Computed values

crystal & space group & case & functional & remark & result \\
\hline
InGaZnO$_4$ (amorphous, low density, 4.75 g/cm³) & - & In atom (bonded to 5 O; 3.94 Å from the defect) at an O vacancy holding one H (charge -1; as H on metal; the missing O was bonded to 2 In, 1 Ga and 1 Zn; nearest metals In at 1.7 Å, Ga at 2.0 Å, In at 2.4 Å, Zn at 2.7 Å and Zn at 3.4 Å) & HSE06 on r2SCAN geometries & such values missed their lab check, which had only other elements; a learned potential made the glass; it may ionize in a larger cell; metals trap two of the electrons, and in HSE06 such forms are almost never as stable as charge +1 & ¹¹⁵In C_Q -213 MHz \\
monoclinic Al$_7$BN$_8$ & Cm & Pt substituting for B, chemically ordered alloy, elemental reservoirs (Δμ$_i$ = 0 for all species) & HSE06 & a hybrid suits this metal reservoir poorly; not checked against measurements & formation energy (E$_F$ = E$_g$/2) 4.09 eV; favored charge state for the Fermi level at the gap center -1 e; E$_{form}$ at the VBM (q = +2) 2.74 eV; E$_{form}$ at the VBM (q = +1) 3.07 eV; E$_{form}$ at the VBM (q = 0) 4.40 eV; E$_{form}$ at the VBM (q = -1) 6.62 eV \\
orthorhombic Hf0.5Zr0.5O2(100) on amorphous SiO2 & - & O atom (bonded to 1 Si at 1.62 Å, 1 Hf at 2.07 Å and 1 Zr at 2.45 Å; 3.1 Å from the defect's centre; 0.1 Å into the orthorhombic Hf0.5Zr0.5O2 from the interface) at an O vacancy with added F (charge -1; 0.7 Å into the orthorhombic Hf0.5Zr0.5O2 from the interface) in a stack & HSE06 ΔSCF & atoms' shifts narrowly missed their lab check; one small model of the interface; the alloy is an ordered stand-in & E$_B$(O 1s, with defect) − E$_B$(O 1s, same atom without defect) -0.51 eV \\
amorphous InZnO_x (In/Zn = 2/1) & - & O atom (neighbours In at 2.11 Å (which has 5 O), In at 2.14 Å (5 O), In at 2.16 Å (6 O), Zn at 2.39 Å (5 O)), undefected host, quenched structure no. 7, broadening width 1 eV, energies corrected to reproduce the experimental peak in ZnO & LAK with a full core hole on r2SCAN geometries & such values missed their lab check; a learned potential made the glass & O K-edge XANES onset energy at σ = 0.25 Mb 531.33 eV; centroid energy of the O K-edge absorption spectrum between 528 and 548 eV 538.28 eV; O K-edge XAS peak position (1st of 3 peaks) 533.1 eV; O K-edge absorption peak energy (2nd of 3 peaks) 537.2 eV; energy of the 3rd of 3 peaks in the O K-edge XAS spectrum 539.9 eV \\
wurtzite aluminum nitride & P6$_3$mc & N–Sc complex (N$_\text{i}$–Sc$_\text{Al}$), charge -1, Cs symmetry, local vibrational mode: the 2nd highest of 2, mainly a stretch of Al-N & PBEsol at r2SCAN's lattice & may lie within the host's longitudinal optical band & ω$_{harm}$ 885 cm^-1 \\
isolated Re⁰–Ir⁰ atom pair & - & lowest-energy state found, zero impact parameter, as a function of c.m. collision energy & scalar-relativistic CCSD(T) & not checked against measurements; lacks spin-orbit coupling, which matters here & r$_{min}$ at 1 eV 1.797 angstrom; r$_{min}$ at 3 eV 1.734 angstrom; r$_{min}$ at 10 eV 1.608 angstrom; r$_{min}$ at 30 eV 1.439 angstrom \\
CH$_2$CH$_2$OH* on Mo(110) at an EtCp precoverage of 2.3 nm⁻² & - & supercell area of 1.75 nm² & rev-vdW-DF2 & - & total net Bader charge summed over the adsorbate atoms -0.56 e; change in surface work function after adsorption -0.03 eV; highest harmonic vibrational frequency of the adsorbate 3371 cm^-1 \\
amorphous InGaO_x (In/Ga = 1/5) & - & O atom (bonded to 2 In and 1 Ga at 1.86 to 2.13 Å), pristine, quenched model 8 & LAK on r2SCAN geometries & such values missed their lab check; a learned potential made the glass & nuclear quadrupole coupling constant C_Q of ¹⁷O 4.87 MHz \\
boundary diffusion of the substitutional-P/Rh-site-vacancy pair along the Σ3 (112) symmetric tilt boundary with [1$\bar{1}$0] tilt axis in CsCl-type RhAl & - & - & GGA-PBEsol & not checked against measurements & defect segregation energy with respect to bulk RhAl (negative = bound) -1.64 eV \\
Ca-substituted, O-deficient nonpolar orthorhombic HfO$_2$ (Pbcn), with Ca on 3.12% of the cation sites, compensating vacancies on 1.56% and uncompensated vacancies on 3.12% of the O sites & - & 0 GPa, Hf$_{31}$CaO$_{61}$ quasirandom supercell, single configuration & GGA-PBEsol & not checked against measurements & energy relative to the polar orthorhombic Pca2_1 phase 99.7 meV per formula unit \\
the aqueous cleavage of the Hf-N bond of Hf(OH)3-NH2 (a cluster model of the oxidised surface of a nitride of Hf) by F⁻ & - & 3 further explicit waters, etchant at 1 mol/L, a path on which the metal first binds the new group & DLPNO-CCSD(T)/CBS//B3LYP-D4 plus ωB97M-V/SMD solvation & this method missed its lab check; includes the metal's uptake of water; the metal may hold too few waters & Gibbs energy change ΔG for forming the prereaction complex from the separated reactants at 25 °C -94.5 kJ/mol; G$_{rel}$ of the 1st TS (forming Hf–F bond, 25 °C, zero at separated reactants) -63.2 kJ/mol; G$_{rel}$ of the intermediate after coordination of a new non-water ligand to the metal and before bond cleavage (25 °C, reference: separated reactants) -135.8 kJ/mol; free energy of the second transition state (Hf–N bond breaking) relative to the isolated reactants at 25 °C -87.1 kJ/mol; Gibbs free energy change from the separated reactants to the product complex at 25 °C -114.3 kJ/mol \\
bare (111) surface of cubic bixbyite In$_2$O$_3$ & - & N atom (bonded to 2 H and C, and to In of the surface; donating an H bond to O) of intact adsorbed aniline, surface coverage 0.56 nm⁻² & PBEsol ΔSCF on r2SCAN+rVV10 geometries & not checked against measurements & ΔBE(N 1s) vs. N bonded to 2 H and C in C6H5NH2(g) 0.08 eV \\
the gas-phase protolysis Nb(CH3)3Cl2 + CH3OH → Nb(CH3O)(CH3)3Cl + HCl & - & - & r2SCAN-D4//ωB97X-D3(BJ) & the same calculation in ωB97M-V missed its lab check on transition metals' reaction enthalpies & molar reaction enthalpy Δ$_r$H at T = 298 K -14.7 kJ/mol \\
hydroxylated monoclinic HfO2(-111), with 2.3 terminal OH and 2.3 bridging OH per nm² & - & band of the O-H stretch of weakly hydrogen-bonded OH bonded to Hf (one mode per cell) at the reacting site after the step O-H* + RuCp2 → O-Ru(C5H5)* + CpH, 1.3 nm² cell & r2SCAN+rVV10 & the product may have lower forms & mean length of the bonds involved in the stretch 0.963 angstrom; Cartesian force constant of the bonded pair projected onto the bond axis 48.5 eV/Å²; H-bond length d(H···C) 2.41 angstrom \\
hydrogen-covered InN(0001) & - & reaction SiH2Cl2(g) + H* → SiH2Cl* + HCl(g) (exchange with a surface group; the molecule's Cl atom bonds to the surface group's H atom, and the rest of the molecule stays on the surface) at a surface In atom, fractional H surface coverage 0.75, slab supercell with 1.30 nm² surface area per side & r2SCAN+rVV10 & not checked against measurements; other bonds change too & activation energy referenced to an intermediate 1.38 eV; ΔE$_{TS}$ with reactants at infinite separation as reference 0.10 eV; backward barrier from an intermediate 0.98 eV; effective energy barrier including the desorption step (largest climb from any state to any later state) 1.81 eV \\
zircon-type hafnium orthosilicate & - & P–B complex (P$_\text{Si}$–B$_\text{Si}$), charge +1, spin 1/2, about Cs symmetry, nucleus: Hf with 8 O at 2.09 to 2.36 Å, 2.36 Å from the atom with the most spin & r2SCAN on HSE06 geometries & the isotropic part lacks core polarization & isotropic hyperfine coupling constant of ¹⁷⁷Hf -10.4 MHz; ¹⁷⁷Hf dipolar HFC A$_{dip}$ (A∥ = A$_{iso}$ + 2A_dip) -0.51 MHz \\
baddeleyite (zirconium oxide) & - & C substituting for O, O site, CN = 3 (Zr), d$_{avg}$ = 2.09 Å, M = 1 μB (q = +1), 0 μB (q = 0), metastable at q = 0 & HISS + one-dimensional multiphonon theory with HSE06 coupling & one charge is never the lowest (negative U); other routes probably dominate; depends on where the coupling is taken; such values missed their lab check badly, and real capture can be far faster & direct multiphonon electron capture cross-section at 300 K, charge state +1 1.5e-17 cm² \\
tetragonal P42/nmc ZrO$_2$ co-doped with Sc on 6.25% of cation sites and H on 3.12% of anion sites & - & 0 GPa, Zr$_{30}$Sc$_2$O$_{62}$H$_2$ quasirandom supercell, single configuration & LDA & the same calculation in r2SCAN+rVV10 missed its lab check & mean static relative permittivity at constant strain 38.4; minimum principal value of the static relative permittivity tensor at fixed strain 20.9; intermediate principal static κ at fixed strain 46.0; highest principal static relative permittivity at constant strain 48.2 \\
4H-silicon carbide & - & vacancy–Sc complex (V$_\text{C}$–Sc$_\text{Si}$), 4H polytype, charge 0, spin 1/2, on the hexagonal site of C and the quasi-cubic site of Si, about Cs symmetry, nucleus: Si with 4 C at 1.88 to 1.89 Å, 6.28 Å from the atom with the most spin, mean of 2 alike & DD-PBE0 on HSE06 geometries & - & net spin within the atom's Voronoi cell 0.010 electrons \\
quartz-type germanium oxide & - & F–F complex (F$_\text{O}$–F$_\text{O}$), charge -1, spin 1/2, about C1 symmetry, nucleus: F with 1 Ge at 1.83 Å, part of the defect, 1.83 Å from the atom with the most spin & HSE06 & this charge is never the stable one; in a test radical the isotropic part was over 25% off the all-electron value & principal value of A(¹⁹F) with the smallest magnitude 0.58 MHz; intermediate-magnitude principal value of the ¹⁹F hyperfine tensor -63.3 MHz; largest-magnitude principal value of the ¹⁹F hyperfine tensor -80.4 MHz; core contribution to the ¹⁹F Fermi-contact hyperfine coupling -7.21 MHz \\
diamond cubic silicon & - & F–Zn complex (F$_\text{i}$–Zn$_\text{Si}$), spin state with total moment 1 μB for defect charge 0 and 0 μB for defect charge -1 & r²SCAN & - & ΔQ (0/-1) 1.38 amu^½ Å; largest atom displacement on changing charge state, 0/-1 0.12 angstrom \\
the product complex of the gas-phase ligand exchange SiH2(CH3)(N(CH3)2) + Al(CH3)3 → SiH(CH3)2(N(CH3)2) + AlH(CH3)2 & - & singlet & PBE0-D3(BJ)//ωB97X-D3(BJ) & not checked against measurements & relative enthalpy ΔH at 298 K (isolated reactants taken as zero) -110.8 kJ/mol \\
amorphous In-Ga-Zn oxide (In:Ga:Zn = 10:1:1) & - & In atom (bonded to 6 O; 2.89 Å from the defect) at interstitial H (charge +1; as a hydroxyl; nearest metals In at 2.8 Å, In at 2.9 Å, In at 2.9 Å, In at 3.0 Å and In at 3.0 Å) & r²SCAN & such values missed their lab check, which had only other elements; a learned potential made the glass; includes a lasting rearrangement of the glass & ¹¹⁵In C_Q 132 MHz; asymmetry η$_Q$ of the quadrupole coupling tensor 0.86 \\
the reaction Ni(iPr-amd)2* → Ni(iPr-amd)* + iPr-amd* on Al/Ni-terminated NiAl(110) precovered with 2.4 CH3 per nm² & - & 1.64 nm² cell, iPr-amd: N,N'-diisopropylacetamidinate & rev-vdW-DF2 & this method missed its lab check on clean surfaces' barriers; any barrier to entering the layer is left out; only an estimate, as no saddle converged & saddle-point energy with respect to the gaseous reactant -1.80 eV \\
reaction Ru(tmm)(CO)3* → Ru(CH2C(CH)CH2)(CO)3* + H* on Al-terminated RuAl(100) precovered with 16.1 H per nm² & - & 1.61 nm² cell, tmm: trimethylenemethane & rev-vdW-DF2 & - & r(C···H) of the scissile bond in the transition structure 1.69 angstrom; imaginary frequency of the transition state (magnitude, rigid slab) 840 cm^-1; net adsorbate charge at the transition state from Bader analysis -2.09 e; ΔZPE‡ (forward) -0.21 eV \\
zircon (ZrSiO$_4$) & - & H–La complex (H$_\text{i}$–La$_\text{Zr}$), charge +1, spin 1/2, about C1 symmetry, nucleus: Zr with 8 O at 2.06 to 2.30 Å, 2.22 Å from the atom with the most spin & HSE06 & this charge is never the stable one; the isotropic part is numerically unsure by about 3 MHz; the isotropic part lacks core polarization & A(⁹¹Zr) principal value (smallest in magnitude) 9.43 MHz; zirconium-91 principal hyperfine coupling (intermediate in magnitude) 9.95 MHz; zirconium-91 principal hyperfine coupling (largest in magnitude) 11.4 MHz \\
zinc-blende SiGe & - & O–H complex (O$_\text{i}$–H$_\text{i}$), chemically ordered alloy, total spin moment of 1 μ_B in the 0 charge state and 0 μ_B in the -1 charge state & HSE06 + one-dimensional multiphonon theory & one charge is never the lowest (negative U); the carrier changes its orbital on the way; from an extrapolated curve; near or past the s-wave limit, so it only shows fast capture; such values missed their lab check badly, and real capture can be far faster & hole capture cross section by direct multiphonon emission at 300 K for the defect in charge state -1 2.5e-13 cm²; hole capture cross section by direct multiphonon emission at 150 K for the defect in charge state -1 4.6e-13 cm²; hole capture cross section by direct multiphonon emission at 450 K for the defect in charge state -1 1.6e-13 cm²; C$_p$ (300 K, direct multiphonon capture, defect charge q = -1 before capture) 4.2e-06 cm³/s; activation energy of the hole capture cross section near 300 K for charge state -1 -0.03 eV \\
third transition state in the aqueous cleavage of the Ti-N bond of Ti(OH)3-NHTi(OH)3 (a cluster model of the oxidised surface of a nitride of Ti) by H2O2 (keeping its O-O bond) & - & 3 further explicit waters, etchant at 1 mol/L, a path on which the metal first binds the new group; at this point: H transfer & ωB97M-V/SMD//B3LYP-D4 & - & Wiberg bond order (WBO) of the titanium–nitrogen bond to the leaving group 0.38; q$_{IAO}$(central Ti) 1.46 e; charge of the departing N atom in the intrinsic atomic orbital basis -0.92 e \\
OH⁻-induced splitting of the Si–N bond of the water-solvated silicon nitride cluster Si(NH$_2$)$_3$-NH$_2$ & - & extra explicit waters: 6, etchant: 1 M, mechanism: associative & LC-ωPBE-D3(BJ)/SMD//B3LYP-D4 & this method missed its lab check; ωB97M-V's Si-N barriers are far below those from measured etch rates & ΔG‡(25 °C, largest rise from reactants or any earlier minimum) 51.4 kJ/mol; log10 of the Eyring rate constant per bond (s⁻¹) at 25 °C and 1 M etchant 3.8 \\
interstitial H in amorphous In-Sn-Zn oxide (In:Sn:Zn = 1:1:1) & - & mean over samples, Fermi level at the conduction band minimum, against ½H2 & HSE06 & a learned potential made the glass; not checked against measurements & E$_f$ at the most stable site (q = +1) -1.50 eV; formation energy E$_f$ at the most favorable site for charge -1, with the -1 state restricted to the hydride 1.01 eV \\
bare tetragonal SrTiO3(001), SrO-ended & - & ordered monolayer of the sulfonic acid C6H6O3S (R-SO3H → RSO3* + H*, R = phenyl, H* on a surface anion), molecular coverage 4.95 nm⁻², 3 per periodic cell & optB88-vdW on rev-vdW-DF2 geometries & this kind of calculation missed its lab check; such changes were mostly too negative; includes a rearrangement of the surface & surface-dipole contribution to the work function change on coating (vacuum-level step, no band bending) 1.28 eV \\
β-Si$_3$N$_4$(0001) with NH$_2$ and NH coverages of 6.0 and 6.0 nm⁻² & - & band of the N-H stretch of weakly hydrogen-bonded NH bonded to two Si (2 modes per cell) at the reacting site after the step N-H* + N-Hf(NH2)3* → (N)2Hf(NH2)2* + NH3 (earlier: HfCl4 binds at N-H and loses Cl as HCl, then NH3 replaces the grafted group's Cl with NH2, releasing HCl (three times)), 1.5 nm² surface cell & r2SCAN+rVV10 & the product may have lower forms & mean length of the bonds involved in the stretch 1.019 angstrom; Cartesian force constant of the bonded pair projected onto the bond axis 39.0 eV/Å²; H-bond length d(H···N) 2.49 angstrom \\